DFT results

PbSi3 in #156, at the lattice parameters of SnSi3 by TASK => near-Fermi-level density of states (DOS, window half-width ≈ 0.2 eV) 0.092 states/eV per atom
HfWSSe3 in #156 by SCAN => near-Fermi-level density of states (DOS, window half-width ≈ 0.2 eV) 0.211 states/eV per atom
WZnAl2 in #139 by OFR2 => near-Fermi-level density of states (DOS, window half-width ≈ 0.2 eV) 0.075 states/eV per atom
Cu2NiSiSe2Te2 in #5 by LDA => near-Fermi-level density of states (DOS, window half-width ≈ 0.2 eV) 0.707 states/eV per atom
AlMo7 in #123 by HSE => near-Fermi-level density of states (DOS, window half-width ≈ 0.2 eV) 0.530 states/eV per atom, VRH shear modulus G 116.5 GPa, modulus of elasticity (Hill average) 303.3 GPa, C11 417.6 GPa, C12 181.9 GPa, C13 174.6 GPa
Y2Ru3Ni in #166, at the lattice parameters of Sc2Ru3Ni by LDA => near-Fermi-level density of states (DOS, window half-width ≈ 0.2 eV) 0.596 states/eV per atom
HfZrSnN in #187 by LAK => near-Fermi-level density of states (DOS, window half-width ≈ 0.2 eV) 0.399 states/eV per atom
TiNbCu3Al in Amm2, on the lattice of TiNbRu3Al by r²SCAN => near-Fermi-level density of states (DOS, window half-width ≈ 0.2 eV) 0.801 states/eV per atom, isotropically averaged Drude plasma energy 2.392 eV, ρ_0λ averaged over transport directions 22.11 10⁻¹⁶ Ω m²
HfPdAl2 in P4/mmm, on the lattice of HfPdGa2 by HSE => near-Fermi-level density of states (DOS, window half-width ≈ 0.2 eV) 0.325 states/eV per atom, mean Fermi speed 7.632 10⁵ m/s
MgScInAl in Pmmm by OFR2 => near-Fermi-level density of states (DOS, window half-width ≈ 0.2 eV) 0.323 states/eV per atom, mean Fermi speed 7.231 10⁵ m/s
rutile VO2 in P42/mnm, +2% uniaxial strain along [110] by LAK => near-Fermi-level density of states (DOS, window half-width ≈ 0.2 eV) 0.431 states/eV per atom, spin polarization ratio near the Fermi energy 100 %, largest local magnetic moment (spin contribution) 1.160 μ_B
Ti in P6/mmm, +1.5% uniaxial strain along [0001] by optB88-vdW => near-Fermi-level density of states (DOS, window half-width ≈ 0.2 eV) 1.068 states/eV per atom, mean Fermi speed 2.294 10⁵ m/s, ΔE vs. the undeformed cell 2.454 meV atom⁻¹, uniaxial normal stress (compression negative) 3.180 GPa